Simulation summary

Crystal; Method; Remark; pKa (25 °C)
acid–base equilibrium [Ru(NH3)3(H2O)3]³⁺ ⇌ H⁺ + [Ru(NH3)3(OH)(H2O)2]²⁺ in aqueous medium; PBE0-D3(BJ)/SMD//B3LYP-D4 with 12 explicit outer waters; "the same calculation in ωB97M-V/SMD missed its lab check; the method's mean absolute error on like measurements is 2.2 log units"; -0.1